YCoAl2 (space group Cmcm) | r²SCAN | calculated band-gap energy 0.00 eV
Y2ThC3 (space group P-3m1) | r²SCAN | ΔHf -0.20 eV per atom
CuKS (space group Cmcm, No. 63) | r²SCAN | ΔHf -0.84 eV per atom
GeLi₃ (space group Fm3̄m, No. 225) | r²SCAN | frequency of the highest optical mode at q = 0 neglecting LO–TO splitting 398 1/cm | minimum optical vibrational frequency 222 1/cm | rms vibrational wavenumber 290 1/cm
Bi₂O₅Si (space group Aem2, No. 39) | r²SCAN | hole effective mass in the heaviest direction 4.65 m_e | VB1–VB2 splitting at the VBM 0.40 eV | smallest vertical gap to the next band up among states near the conduction band edge 0.91 eV | minimum splitting between the top two valence bands near the VBM 0.31 eV
Br₂Te (space group Cmcm, No. 63) | r2SCAN+D4 | mass per unit volume 4.76 g/cc | energy relative to competing phases 151 meV per atom [experimental value: Br2Te (phase not stated): density = 5.24 g/cm³]
KBaI3 (space group Pnma) | r2SCAN+rVV10 | net magnetization 0.00 μ_B/atom
I₂IrLiY₂ (space group R3̄m, No. 166) | a learned potential, which relaxed it where DFT didn't | volume of the structure optimised with an ML potential alone 27.37 Å^3/atom | E_form (relaxed and evaluated with an ML potential) -1.091 eV per atom | energy above hull (E_hull) from relaxation with only a machine learning interatomic potential 102 meV per atom